Simulation summary

* Hf6InSn (P4/mmm): DFT (r2SCAN) atomic volume 22 Å^3/atom
* La₃MgO (Imm2, orthorhombic): r2SCAN+rVV10 atomic volume 29 Å^3/atom